We ran r²SCAN on monoclinic Rb2HfCl2I4 (C2/m) and found that its mean distance from Rb to its 11 nearest neighbours is 3.918 Å.
We ran r²SCAN on monoclinic CsRbHfCl2I4 (Cm) and found that its mean distance from Rb to its 11 nearest neighbours is 3.968 Å and its mean distance from Cs to its 11 nearest neighbours is 3.973 Å.